DFT results

We ran DFT-PBEsol on Sr2PtSeO6 in C2/m and found that its density ρ is 6.104 g/cm³, its mean nearest-neighbour (NN) spacing is 1.985 angstrom, its unit cell dimension a is 10.49 angstrom, its lattice constant b is 5.329 angstrom, its unit-cell edge length c is 5.717 angstrom and its conventional-cell β is 111.8 °.
We ran DFT-PBEsol on CeTi in R-3m and found that its electronic density of states near the Fermi level (within about 0.2 eV) is 2.535 states/eV per atom and its Fermi velocity averaged over the Fermi surface is 2.412 10⁵ m/s.
When MnCoGeSi in P2₁ ((001) in-plane biaxial strain of +2%) is calculated with DFT-PBEsol, the electronic density of states near the Fermi level (within about 0.2 eV) is 0.812 states/eV per atom and the spin polarization near E_F is -29.20 %.
We ran r2SCAN+rVV10 on Ga₂AlAs₂Sb in P3m1 and found that its lowest optical phonon frequency at Γ (imaginary shown as negative) is 33.81 cm⁻¹.